HSE06 (relaxed in HSE06) predicts that a defect of charge +2 consisting of holes self-trapped as a peroxide in amorphous InGaZnO4 obtained by cooling at 3 kelvin per picosecond (on atoms within a few Å of an O site at the VBM, initial O–Zn bond lengths 1.89, 1.94, 1.99 and 2.10 Å) (remark: a learned potential made the glass; not checked against measurements, and a related check on crystals missed; one site in one model; a lower form of another sort isn't counted) has an effective correlation energy U of -1.50 eV.